Calculated properties

crystal, system, method, remark, reacting Ti-Cl distance at the transition state (shorter of two) [Å], reacting Ti-Cl distance at the transition state (longer of two) [Å], reacting Ti-N distance at the transition state [Å]
bare TiN(100) surface, "reaction TiCl4 → TiCl3* + Cl* at a full inhibitor layer of bis(dimethylamino)dimethylsilane (bound by SiMe2(NMe2)2 → SiC4H12N* + C2H6N*; 1.1 per nm²), less one molecule per cell,, in-plane cell area 1.78 nm²", r²SCAN+rVV10, its electronic state is in doubt, 2.62, 3.80, 1.95